A surface Rh atom (bonded to H and 9 Rh, and to C of the adsorbate; level with the adsorbate-free surface's top heavy atom) beside reacted SiMe3Cl (split into C2H6Si (on Rh), CH3 (on Rh) and Cl (on Rh)) on bare Rh(111) (coverage 1.01 per nm²) was studied in PBEsol ΔSCF on r²SCAN+rVV10 geometries (remark: its lab check passed, but had no case like this; other products may be lower), where its Rh 3d5/2 binding energy (referenced to the Fermi level, calibrated to one measured line) equals 307.04 eV and its Rh 3d5/2 chemical shift referenced to the substrate's own Rh 3d5/2 line equals -0.18 eV.